Computed values

| Compound | System | Functional | Remark | Thermochemical reaction threshold ΔE(0 K) [eV] |
|---|---|---|---|---|
| the gas-phase dissociative ionization e⁻ + CH2Br2 → CHBr2⁺ + H + 2 e⁻ | - | ωB97M-V//ωB97X-D3(BJ) | - | 12.17 |
| In(NCO)⁺ + NCO⁻ channel in the electron-impact ion-pair dissociation of gas-phase In(NCO)₂ | - | PBE0-D3(BJ)//ωB97X-D3(BJ) | not checked against measurements | 7.66 |
| gas-phase dissociative electron attachment e⁻ + n-C3F7I → C2F5 + CF2I⁻ | parent molecule: heptafluoro-1-iodopropane | B2GP-PLYP-D3(BJ)//ωB97X-D3(BJ) | not checked against measurements | 1.20 |
| HfCl⁺ + OH⁻ channel in the electron-impact ion-pair dissociation of gas-phase HfCl(OH) | - | CCSD(T)//ωB97X-D3(BJ) | not checked against measurements; the spin-orbit correction may lower a closed shell slightly too much | 11.11 |
| fragmentation of an isolated TeCl(SH) molecule into TeCl⁻ and SH upon electron attachment | - | ωB97M-V//ωB97X-D3(BJ) | not checked against measurements | -0.12 |
| gas-phase dissociative electron attachment e⁻ + iPr → CH3CH + CH3⁻ | parent molecule: isopropyl radical | CCSD(T)//ωB97X-D3(BJ) | not checked against measurements; a ground state's spin is unsure | 4.10 |
| gas-phase In(NCO)₂⁺ production via e⁻ + In(NCO)₃ → In(NCO)₂⁺ + NCO + 2e⁻ | - | B2GP-PLYP-D3(BJ)//ωB97X-D3(BJ) | not checked against measurements | 11.75 |
| gas-phase dissociative ionization e⁻ + InH(NMe2)2 → In(NMe2)2⁺ + H + 2 e⁻ | - | PBE0-D3(BJ)//ωB97X-D3(BJ) | not checked against measurements; a ground state's spin is unsure | 9.20 |